formula, space group, method, remark, net magnetic moment μ [Bohr magnetons per atom]
Mg2HgTe3, "Cc, no. 9", r2SCAN+rVV10, -, 0.00
SrMg9Pd3, "C2/m, no. 12", DFT (r2SCAN), -, 0.00
PbHg10TcSe4S8, "P1, no. 1", r2SCAN+rVV10, -, 0.00
MgNb2O6, C2/m, DFT (PBEsol), -, 0.00
Au6AlSe2, P21/m, DFT (PBEsol), -, 0.00
Ru2ZnSn, "P6_3/mmc, no. 194", r2SCAN+rVV10, -, 0.52
LaTh3Al8, "Cmcm, no. 63", DFT (r2SCAN), -, 0.00
Si2O, "R-3m, no. 166", DFT (r2SCAN), -, 0.00
Lu6Y6Ni2CuGa3Ge6, "Pm, no. 6", DFT (r2SCAN), the magnetic order is undecided, 0.03
Sr7GdMn8Se8O48, P1, r2SCAN+U, the magnetic order is undecided, 0.11
LiSc3Pd2, "Fd-3m, no. 227", DFT (r2SCAN), -, 0.00
VWCoNiB2, "Pmn2_1, no. 31", DFT (r2SCAN), -, 0.00
Nd2Ni2In, "Immm, no. 71", DFT (r2SCAN), 4f moments left out, 0.00
orthorhombic barium titanate, -, hybrid DFT (HSE06), -, 0.00
NaBa4SiS4, "I-4, no. 82", DFT (r2SCAN), -, 0.00
ZrGe3, "Cmcm, no. 63", DFT (r2SCAN), -, 0.00